First-principles data

crystal, symmetry, system, functional, remark, result
Ba2ZrTiO6, Fm-3m, "+1.5% biaxial strain in the (001) plane, other dimensions held", DFT (LDA), -, "hole mass (harmonic mean over directions) 1.145 m_e; energy relative to the unstrained cell 7.990 meV/atom; mean in-plane stress, positive in tension 6.199 GPa"
LiGaO2, P4/mmm, -, LAK, -, hole mass (harmonic mean over directions) 1.293 m_e
InAlN2, P-6m2, at 16 GPa, DFT-PBE, -, hole mass (harmonic mean over directions) 0.598 m_e
Ruddlesden-Popper Sr2SnO4, I4/mmm, -, r²SCAN+rVV10, -, hole mass (harmonic mean over directions) 1.374 m_e
ScInO3, R-3c, -, DFT-PBEsol, -, hole mass (harmonic mean over directions) 0.747 m_e
Zr2GeSiO8, P-4m2, -, DFT (LDA), doubtful, hole mass (harmonic mean over directions) 2.857 m_e
cubic strontium zirconium trioxide, -, -, DFT-PBE, doubtful, hole mass (harmonic mean over directions) 1.293 m_e
MgLu2O4, I4/mmm, on the lattice of MgSc2O4, LAK, -, hole mass (harmonic mean over directions) 1.240 m_e
In2AlN3, P3m1, "+2% biaxial strain in the (0001) plane, other dimensions held", DFT-PBE, doubtful: the gap is so narrow that the bands may be inverted, hole mass (harmonic mean over directions) 0.171 m_e
NaCu3O2, R-3m, -, DFT-PBEsol, -, hole mass (harmonic mean over directions) 0.769 m_e; shear modulus (Hill average) 6.62 GPa; Young's modulus (Hill average) 19.28 GPa; elastic constant C11 96.52 GPa; elastic constant C12 87.09 GPa
Zn4Sn2SiGeO12, R3, at 10 GPa, PBE+D3(BJ), -, hole mass (harmonic mean over directions) 2.489 m_e
MgZnO2, R-3m, +1% biaxial strain in the (0001) plane, RPBE, -, "hole mass (harmonic mean over directions) 1.273 m_e; energy relative to the unstrained cell 1.886 meV/atom; mean in-plane stress, positive in tension 3.096 GPa"